Computed values

Calculations on Ba2Au3Zn4In (P-4m2) with r2SCAN meta-GGA yield a first-neighbor distance r(Au–Zn) of 2.66 Å, a first-neighbor distance r(Zn–In) of 2.74 Å and a first-neighbor distance r(Ba–Zn) of 3.51 Å. Calculations on Ca2Mn3CuGe4 (P-4m2) with r2SCAN meta-GGA yield a first-neighbor distance r(Cu–Ge) of 2.49 Å, a first-neighbor distance r(Mn–Ge) of 2.49 Å, a Ge–Ge nearest-neighbor distance of 2.53 Å and a first-neighbor distance r(Ca–Ge) of 3.20 Å. With r2SCAN meta-GGA, we obtain for high-temperature clinoenstatite (MgSiO3) a first-neighbor distance r(Si–O) of 1.59 Å and a first-neighbor distance r(Mg–O) of 2.01 Å. With r2SCAN meta-GGA, we obtain for AuSn (Pnma) a first-neighbor distance r(Au–Sn) of 2.82 Å. Calculations on ZrPdGa (Pnma) with r2SCAN meta-GGA yield a first-neighbor distance r(Pd–Ga) of 2.60 Å and a first-neighbor distance r(Zr–Pd) of 2.79 Å. Calculations on La3Ni4Sb4 (Immm) with r2SCAN meta-GGA yield a first-neighbor distance r(Ni–Sb) of 2.44 Å and a first-neighbor distance r(La–Ni) of 3.23 Å. With r²SCAN+rVV10, we obtain for CaCuScTe3 (C2/m) a first-neighbor distance r(Cu–Te) of 2.58 Å, a first-neighbor distance r(Sc–Te) of 2.90 Å and a first-neighbor distance r(Ca–Te) of 3.10 Å. With r2SCAN meta-GGA, we obtain for Pu3Pd4 (R-3) a Pd–Pd nearest-neighbor distance of 2.86 Å and a first-neighbor distance r(Pu–Pd) of 2.89 Å. Calculations on CuSn(PO4)2 (P21/m) with r²SCAN+U yield a first-neighbor distance r(P–O) of 1.50 Å, a first-neighbor distance r(Cu–O) of 1.89 Å and a first-neighbor distance r(Sn–O) of 2.01 Å. With r2SCAN meta-GGA, we obtain for Au5GeSb4 (I4/mmm) a first-neighbor distance r(Au–Ge) of 2.70 Å and a first-neighbor distance r(Au–Sb) of 2.76 Å. With r2SCAN meta-GGA, we obtain for Y6PtCu5 (Cmmm) a first-neighbor distance r(Y–Cu) of 2.94 Å and a first-neighbor distance r(Y–Pt) of 2.99 Å. With r2SCAN meta-GGA, we obtain for trigonal silver fulminate (AgCNO) (R-3) a first-neighbor distance r(C–N) of 1.18 Å, a first-neighbor distance r(O–N) of 1.23 Å and a first-neighbor distance r(Ag–C) of 2.14 Å. Calculations on C8H6ClNO (P21/c) with r²SCAN+rVV10 yield a first-neighbor distance r(H–N) of 1.03 Å, a first-neighbor distance r(C–H) of 1.08 Å, a first-neighbor distance r(C–O) of 1.23 Å, a C–C nearest-neighbor distance of 1.38 Å and a first-neighbor distance r(C–Cl) of 1.75 Å. With r²SCAN+U+rVV10, we obtain for CsFe2PdCl8 (C2/m) a first-neighbor distance r(Fe–Cl) of 2.18 Å, a first-neighbor distance r(Pd–Cl) of 2.41 Å and a first-neighbor distance r(Cs–Cl) of 3.45 Å. Calculations on Sc6Ru5In (Immm) with r2SCAN meta-GGA yield a first-neighbor distance r(Sc–Ru) of 2.73 Å and a first-neighbor distance r(Sc–In) of 2.91 Å. With r²SCAN+rVV10, we obtain for C2H5K2NO5S2 (P21/c) a first-neighbor distance r(N–H) of 1.03 Å, a first-neighbor distance r(C–H) of 1.09 Å, a first-neighbor distance r(C–O) of 1.25 Å, a first-neighbor distance r(O–S) of 1.48 Å, a S–S nearest-neighbor distance of 2.02 Å and a first-neighbor distance r(K–O) of 2.56 Å. With r2SCAN meta-GGA, we obtain for ordered Hf0.25Zr0.75Fe (P4/mmm) a first-neighbor distance r(Hf–Fe) of 2.73 Å and a first-neighbor distance r(Zr–Fe) of 2.75 Å. Calculations on Y2Mn12As7 (P-6) with r2SCAN meta-GGA yield a first-neighbor distance r(Mn–As) of 2.44 Å and a first-neighbor distance r(Y–As) of 2.98 Å. Calculations on Ti4ZnC2 (Cmcm) with r2SCAN meta-GGA yield a first-neighbor distance r(Ti–C) of 2.10 Å and a first-neighbor distance r(Ti–Zn) of 2.56 Å. Calculations on TlDyCdCl6 (P-31c) with r²SCAN+rVV10 yield a first-neighbor distance r(Cd–Cl) of 2.63 Å, a first-neighbor distance r(Dy–Cl) of 2.64 Å and a first-neighbor distance r(Tl–Cl) of 3.16 Å. With r2SCAN meta-GGA, we obtain for Hf5Rh6Au (Immm) a first-neighbor distance r(Hf–Rh) of 2.69 Å and a first-neighbor distance r(Rh–Au) of 2.93 Å. Calculations on NbPt2Cu (P4/mmm) with r2SCAN meta-GGA yield a first-neighbor distance r(Pt–Cu) of 2.66 Å and a first-neighbor distance r(Nb–Pt) of 2.79 Å. Calculations on Tl2Co3ScF12 (C2/m) with r²SCAN+U yield a first-neighbor distance r(Co–F) of 1.96 Å, a first-neighbor distance r(Sc–F) of 2.01 Å and a first-neighbor distance r(Tl–F) of 2.76 Å. With r2SCAN meta-GGA, we obtain for Ba2CuZn3 (Fmmm) a first-neighbor distance r(Cu–Zn) of 2.56 Å and a first-neighbor distance r(Ba–Zn) of 3.45 Å. With r²SCAN+rVV10, we obtain for C8H16FeN4Na2O4S2 (P21/c) a first-neighbor distance r(O–H) of 0.98 Å, a first-neighbor distance r(C–H) of 1.09 Å, a first-neighbor distance r(C–N) of 1.17 Å, a first-neighbor distance r(O–S) of 1.49 Å, a first-neighbor distance r(Fe–C) of 1.89 Å and a first-neighbor distance r(Na–O) of 2.27 Å. With r²SCAN+U, we obtain for CuCoPu2O8 (Cmmm) a first-neighbor distance r(Cu–O) of 1.88 Å, a first-neighbor distance r(Pu–O) of 1.89 Å and a first-neighbor distance r(Co–O) of 1.92 Å. With r2SCAN meta-GGA, we obtain for Sc5IrIn4 (P4/mmm) a first-neighbor distance r(Sc–Ir) of 2.79 Å and a first-neighbor distance r(Sc–In) of 3.12 Å. Calculations on Rb2Nd2PaSe6 (C2/m) with r²SCAN+rVV10 yield a first-neighbor distance r(Pa–Se) of 2.87 Å, a first-neighbor distance r(Nd–Se) of 2.96 Å and a first-neighbor distance r(Rb–Se) of 3.44 Å. Calculations on C16H10BrNO4 (P-1) with r²SCAN+rVV10 yield a first-neighbor distance r(C–H) of 1.08 Å, a C–C nearest-neighbor distance of 1.21 Å, a first-neighbor distance r(C–O) of 1.22 Å, a first-neighbor distance r(O–N) of 1.23 Å and a first-neighbor distance r(C–Br) of 1.88 Å. With r2SCAN meta-GGA, we obtain for HfTaFeCo (F-43m) a first-neighbor distance r(Hf–Co) of 2.69 Å, a first-neighbor distance r(Hf–Fe) of 2.69 Å and a first-neighbor distance r(Ta–Fe) of 2.69 Å. With r²SCAN+rVV10, we obtain for IrI3 (C2/m) a first-neighbor distance r(Ir–I) of 2.67 Å. Calculations on K2ThNpO6 (Fm-3m) with r2SCAN meta-GGA yield a first-neighbor distance r(Np–O) of 2.07 Å, a first-neighbor distance r(Th–O) of 2.30 Å and a first-neighbor distance r(K–O) of 3.09 Å.